We ran ωB97M-V//r2SCAN+rVV10 on the ligand transfer F* + PCl3 → Cl* + PFCl2, which hands Cl to a top Hf atom (originally bonded to 5 F and 3 O) on fluorinated monoclinic HfO2(-111), with 18.3 F per nm² (1.31 nm² cell) (remark: r2SCAN+rVV10 missed its lab check on barriers; a lower path may exist; other bonds change too; the product has a lower form; the starting site has a lower form; the surface is metastable, as it has a lower form) and found that its maximum energy climb along the path through desorption, from any state to a later one is 1.56 eV.
When Cl in-diffusion at Si/Ti-terminated Ti5Si3(0001) (2.1 chlorine atoms nm⁻², surface to subsurface (depth ≤ 2.15 Å), most stable site in each region) is calculated with r2SCAN+rVV10 on rescaled rev-vdW-DF2 geometries (remark: not checked against measurements; the slab may have a lower magnetic state), the energy barrier for the entire pathway, neglecting zero-point vibrational energy is 4.24 eV.